Calculated properties

interstitial C at the coincidence interface of NiAl(110) with two sheets of graphene, interfacial area of 1.04 nm² per solute, 9:20 surface-cell matching, rotated 30°, strains of 0.8% and -1.2% applied to the graphene | r²SCAN+rVV10 (remark: not checked against measurements; an idealized interface, with no sites tried inside the graphene) | minimum segregation energy over all sites, referenced to an interstitial site in bulk NiAl (negative = attractive): -2.17 eV
interstitial F at the Σ7 (321)[-111] symmetric tilt grain boundary in CsCl-type NiAl, one solute atom per 0.92 nm² | RPBE (remark: not checked against measurements) | minimum segregation energy over all sites, referenced to an interstitial site in bulk NiAl (negative = attractive): -1.66 eV
interstitial B at the NiAl(110)/O-terminated α-quartz SiO2(0001) interface, one solute atom per 1.74 nm², with SiO2 strained 2.9% and 0.8% to fit a 15:8 surface-cell match at 30° rotation | r2SCAN (remark: not checked against measurements; an idealized interface, with no sites tried inside the SiO2; the partner has distorted) | minimum segregation energy over all sites, referenced to an interstitial site in bulk NiAl (negative = attractive): -3.26 eV